SCAN0 run on triclinic In3Te4TlZr (space group P-1, No. 2) (remark: doubtful: it includes the strain energy of another functional's geometry) finished: energy of mixing from Tl4ZrTe4 and In4ZrTe4 in the C2/m structure = -4.408 meV/atom